First-principles data

* NiCu7 (I4/mmm): MACE-MPA-0 (machine-learned potential) G_H 51.17 GPa, E_VRH 136.6 GPa, elastic tensor component C11 167.7 GPa, elastic tensor component C12 122.1 GPa, elastic tensor component C13 121.5 GPa, elastic tensor component C33 171.2 GPa